In the lab, unstrained MoSe2 (2H, P63/mmc) shows a smallest direct gap of 1.69 eV (single crystal, 77 K, A exciton series limit, E perpendicular to c, exciton absorption series). DD-RSH-CAM predicts that 3R-molybdenum(IV) selenide (+1.5% uniaxial deformation along [1-100]) has a calculated direct band gap of 1.941 eV.
DFT-HSE06 predicts that tetragonal NbTiGe in I4/mmm, tetragonal (using the NbNiGe cell parameters) has a DOS near EF (about ±0.2 eV) of 0.560 states/eV per atom.
DFT-PBEsol predicts that monoclinic Pd2B in C2/m, monoclinic has an e-ph coupling constant of 0.397 and a mean free path le of conduction electrons at 300 K of 7.615 nm.
DFT-PBEsol predicts that monoclinic ZrMnAu4 in C2/m, monoclinic (remark: without LO-TO splitting) has a highest optical phonon frequency at Γ of 202 cm^-1.
DFT-r2SCAN gives LuSeF in P-6m2 a static k value of 18.3.
DFT-HSE06 gives tetragonal Hg5S4Te in I-4m2, tetragonal a calculated energy band gap of 0.00 eV.
PET-OMat-S (machine-learned potential) predicts that tetragonal Lu10CuAu in I4/mmm, tetragonal has a lowest Γ-point phonon frequency excluding acoustic modes (imaginary reported as negative) of 39.20 cm^-1.
SevenNet-0 (machine-learned potential) gives tetragonal ScV2Al4 in I4/mmm, tetragonal (remark: without LO-TO splitting) a highest optical phonon frequency at Γ of 330 cm^-1.
DFT-HSE06 predicts that BaCuSi2P3 in P21/m has a calculated energy band gap of 1.13 eV.
DFT-HSE06 predicts that trigonal CaZn7O8 in P3m1, trigonal has a calculated direct band gap of 2.825 eV.
PET-MAD-S 1.6 (machine-learned potential) predicts that rhombohedral Ti3Mo3PtAl in R3, rhombohedral has a volume per atom of 15.5 Å³/atom.
DFT (LDA) predicts that YAlF6 in Fm-3m (+3% biaxial strain in the (001) plane, other dimensions held) has a calculated energy band gap of 6.96 eV.
DFT-r2SCAN predicts that monoclinic GeNbSi2C3Sn in Cm, monoclinic (using the GePbSi2C3Sn cell parameters) (remark: without LO-TO splitting) has a highest optical phonon frequency at Γ of 648 cm^-1.
EAM (force field) gives TiPd5 in Cmmm a volume per atom of 15.4 Å³/atom.
rVV10 gives trigonal Sn3Ge2S10 in P-3m1, trigonal (-0.8% isotropic strain within the (0001) plane) a volume per atom of 22.1 Å³/atom.
DFT-PBEsol gives rhombohedral Ca2ScBiO6 in R-3, rhombohedral an arithmetic mean of the Voigt and Reuss shear moduli of 67.58 GPa, a modulus of elasticity (Hill average) of 171.8 GPa, a C11 of 254.3 GPa, a C12 of 110.3 GPa and a C13 of 76.74 GPa.